Computed values

Formula, Symmetry, Theory, Remark, ΔH_mix relative to Pb₄SnSeTe₄ (Imm2) and Pb₄SnSeS₄ (Imm2) [meV per atom]
SnPb₄SeTe₂S₂, "Imm2, No. 44", GGA-PBEsol, doubtful: it includes the strain energy of another functional's geometry, 39.40
Pb4SnSeTeS3, Imm2, GGA-PBE, doubtful: the cell and its end members may not have kept one structure, 24.94